Computed values

* ZrICl [R3m, #160]: r²SCAN density 5.13 g/cm³, energy above competing phases 86 meV/atom
* PdPb2NaF11 [C2/m, #12]: r²SCAN density 5.29 g/cm³, energy above competing phases 67 meV/atom, cohesive energy 3.44 eV/atom
* LaMgIO6 [P312]: GGA-PBE density 5.12 g/cm³, energy above competing phases -106 meV/atom, cohesive energy 4.68 eV/atom
* Y2CuO4 [I4/mmm]: r²SCAN density 5.90 g/cm³, energy above competing phases 29 meV/atom, cohesive energy 6.31 eV/atom
* cesium tetrafluoroborate [P42/nmc, #137]: r²SCAN density 3.31 g/cm³, energy above competing phases -230 meV/atom, cohesive energy 4.95 eV/atom; vs measured: CsBF4 (barite type, Pnma): density = 3.305 g/cm³
* PaYB8 [Cmmm, #65]: r²SCAN density 6.67 g/cm³, energy above competing phases 16 meV/atom, cohesive energy 6.64 eV/atom, states at Fermi level 0.28 per eV per atom
* CoCuF6 [P-1, #2]: r²SCAN+U density 4.27 g/cm³
* CoCu2O4 [P-1, #2]: r²SCAN density 5.76 g/cm³, energy above competing phases 32 meV/atom, cohesive energy 4.31 eV/atom, states at Fermi level 0.29 per eV per atom
* ordered Cs0.5Rb0.5Cl [R-3m, #166]: r²SCAN+rVV10 density 3.15 g/cm³, energy above competing phases 25 meV/atom, cohesive energy 3.34 eV/atom
* nickel manganite [Fdd2, #43]: r²SCAN+U density 5.13 g/cm³
* YTeBr [Pmmn]: r²SCAN+D4 density 4.66 g/cm³, energy above competing phases 17 meV/atom
* Li3AsSe4 [I-42m, #121]: r²SCAN density 3.57 g/cm³, cohesive energy 3.05 eV/atom
* Li2Ir [P63/mmc]: r²SCAN density 7.87 g/cm³, cohesive energy 3.58 eV/atom, states at Fermi level 0.52 per eV per atom
* ThOs2Ge2 [P4/nmm]: r²SCAN density 13.64 g/cm³, cohesive energy 6.40 eV/atom, states at Fermi level 0.66 per eV per atom
* tungsten trioxide [P21/c, #14]: r²SCAN+rVV10 density 7.56 g/cm³, energy above competing phases -69 meV/atom, cohesive energy 6.57 eV/atom; vs measured: WO3 (triclinic, P-1): density = 7.16 g/cm³, cohesive energy = 6.3084 eV per atom (0 K)
* GeNb2Te4 [P21/c, #14]: r²SCAN density 6.52 g/cm³, energy above competing phases -26 meV/atom, cohesive energy 4.23 eV/atom
* mercury(II) bromide iodide [Pnma, #62]: r²SCAN+D4 density 6.08 g/cm³
* KTaB2O6 [R-3, #148]: r²SCAN density 4.47 g/cm³, energy above competing phases 6 meV/atom, cohesive energy 6.56 eV/atom
* Ba2RhIrN2 [I4/mmm]: r²SCAN+rVV10 density 7.82 g/cm³, energy above competing phases -56 meV/atom, cohesive energy 5.27 eV/atom
* LiBSe2 [I-42d, #122]: r²SCAN density 4.10 g/cm³, energy above competing phases 0 meV/atom, cohesive energy 3.87 eV/atom
* RhFe2Ge [F-43m, #216]: r²SCAN density 9.39 g/cm³, energy above competing phases 63 meV/atom, cohesive energy 4.88 eV/atom, states at Fermi level 0.56 per eV per atom
* PdBi2O4 [P4mm, #99]: r²SCAN+rVV10 density 8.90 g/cm³, energy above competing phases 179 meV/atom, cohesive energy 3.93 eV/atom; vs measured: PdBi2O4 (tetragonal, Bi2CuO4 type, P4/ncc): density = 8.9 g/cm³ (X-ray density, X-ray diffraction)
* Hg3BiSe4Cl [P63mc, #186]: r²SCAN+D4 density 7.66 g/cm³, energy above competing phases 45 meV/atom
* CsCl-type nickel beryllide: GGA-PBE density 6.32 g/cm³, energy above competing phases -149 meV/atom, cohesive energy 4.71 eV/atom, states at Fermi level 0.57 per eV per atom; vs measured: density = 6.252 g/cm³ (X-ray density)
* OsWB [Fddd, #70], spin polarisation off: r²SCAN density 18.20 g/cm³, cohesive energy 7.51 eV/atom, states at Fermi level 0.32 per eV per atom
* CrB [Cmcm], no spin: r²SCAN density 6.35 g/cm³, cohesive energy 5.25 eV/atom, states at Fermi level 0.61 per eV per atom; vs measured: CrB (Cmcm): density = 6.2 g/cm³ (single crystal)
* MoB2O6 [Pmn21, #31]: r²SCAN+U density 3.21 g/cm³, energy above competing phases 42 meV/atom
* molybdenum tribromide [R-3c, #167]: r²SCAN+rVV10 density 5.34 g/cm³, energy above competing phases 98 meV/atom, cohesive energy 3.28 eV/atom; vs measured: MoBr3 (hexagonal, P63/mcm): density = 4.89 g/cm³ (298 K)
* Be2Tl3F7 [R3m, #160], spin polarisation off: r²SCAN+rVV10 density 6.57 g/cm³, cohesive energy 4.49 eV/atom
* Au2BaSe2 [Pnma, #62]: r²SCAN+rVV10 density 7.94 g/cm³, cohesive energy 4.02 eV/atom
* spinel zinc chromite: r²SCAN density 5.39 g/cm³, energy above competing phases -57 meV/atom, cohesive energy 5.11 eV/atom; vs measured: density = 5290 kg/m³
* LaH2I [P-3m1]: r²SCAN+rVV10 density 5.35 g/cm³, energy above competing phases -7 meV/atom, cohesive energy 3.71 eV/atom